DFT results

When F substituting for N (site 4 of 4) in VW4CN4 [P3m1] (1 in 16) is calculated with PET-MAD-S 1.6 (machine-learned potential), the substitution energy is 1.08 eV.
When W substituting for Bi in Cu3BiSe4 [I-42m] (1 in 4) is calculated with PET-OMAD-S (machine-learned potential), the substitution energy is 0.77 eV.
When Te substituting for As (site 2 of 4) in Al5As4Sb [Cm] (1 in 20) is calculated with PET-OMat-S (machine-learned potential), the substitution energy is 0.40 eV.
When F substituting for O (next to 2 Fe and 2 Ti) in FeTi2O5 [P-1] (1 in 20) is calculated with BEEF-vdW (remark: doubtful: it includes the strain energy of another functional's geometry), the substitution energy is -0.40 eV.
When a Bi-on-Zr substitution in Hf3Zr2CN4 [I4/mmm] (substituted fraction x = 1/10) is calculated with r2SCAN+SOC (remark: doubtful: it includes the strain energy of another functional's geometry), the substitution energy is 8.02 eV.
We ran r²SCAN on a Ga-on-Zn substitution in Co3ZnC [R-3m] (substituted fraction x = 1/7) (remark: doubtful: the cells may be in different spin or electronic states, so their differences needn't come from the stated change) and found that its substitution energy is -0.26 eV.
We ran LDA on an As-on-Te substitution in Cd3HgSe2Te2 [Amm2] (substituted fraction x = 1/8) (remark: doubtful: it includes the strain energy of another functional's geometry) and found that its substitution energy is 1.24 eV.
We ran GGA-PBEsol on a P-on-S substitution in Pb2SnSTe2 [P-3m1] (substituted fraction x = 1/4) (remark: doubtful) and found that its substitution energy is 1.38 eV.
When Zn substituting for Tl in Fr2TlRhF6 [Fm-3m] (1 in 4) is calculated with r²SCAN, the substitution energy is 2.27 eV.
When a B-on-C substitution in ZrTiCSe [P63mc] (substituted fraction x = 1/8) is calculated with GGA-PBEsol, the substitution energy is 0.64 eV.
When a C-on-O substitution (5-fold site) in Ca2SnO4 [Pbam] (substituted fraction x = 1/32) is calculated with GGA-PBEsol, the substitution energy is 8.93 eV.
When In substituting for Ag (10-fold site) in Ba5Ag3 [Fmmm] (1 in 12) is calculated with HSE06, the substitution energy is -0.75 eV.